TiTaWGa (space group F-43m), on the lattice of TiTaWAl by DFT-r2SCAN => mean NN distance 2.770 Å, average distance from the Ga site to its 8 nearest neighbors 2.770 Å
AgPbBr3 (space group Pm, No. 6), +2.4% biaxial strain in (001), no Poisson relaxation by DFT-r2SCAN => mean NN distance 2.828 Å, shortest Br–neighbor distance in the first coordination shell 2.673 Å
Sc3MgGa2 (space group P4/mmm, No. 123), keeping the Sc3ZnGa2 lattice by DFT-r2SCAN => mean NN distance 2.854 Å, average distance from the Mg site to its 8 nearest neighbors 2.976 Å
Sc3HfZr2Ni6 (space group C2/m) by DFT-r2SCAN (remark: doubtful: the cells may differ in a second way, such as a distortion that only some of them made, so their differences needn't come from the stated change) => mean NN distance 2.670 Å